platinum (Fm-3m) by r2SCAN => cohesive energy 5.65 eV per atom; vs measured: cohesive energy = 5.84 eV per atom (tabulated as surface binding energy, taken equal to cohesive energy)
B2 ScCu (Pm-3m) by r2SCAN+rVV10 => cohesive energy 4.44 eV per atom
disodium trititanate (P2_1/m), using the r²SCAN-relaxed structure by RPA => cohesive energy 5.69 eV per atom
wurtzite gallium mononitride, using the r²SCAN-relaxed structure by diffusion Monte Carlo => cohesive energy 4.70 eV per atom; vs measured: cohesive energy = 204.8 kcal/mol
yttrium hexaboride (Pm-3m) by r2SCAN+rVV10 => cohesive energy 6.49 eV per atom
intermetallic CaMg2 (P6_3/mmc) by r2SCAN+rVV10 => cohesive energy 2.08 eV per atom
quartz-type gallium(III) arsenate by r2SCAN+rVV10 => cohesive energy 4.60 eV per atom
alpha-manganese(II) molybdate (C2/m) by r2SCAN => cohesive energy 5.49 eV per atom
Sn2Na3ClF6 (R-3c) by r2SCAN => cohesive energy 3.93 eV per atom
H-phase AlTi2C by r2SCAN => cohesive energy 5.94 eV per atom
dilithium metasilicate (Cmc2_1) by r2SCAN => cohesive energy 5.46 eV per atom
lanthanum oxysulphate (C2/c) by r2SCAN+rVV10 => cohesive energy 6.20 eV per atom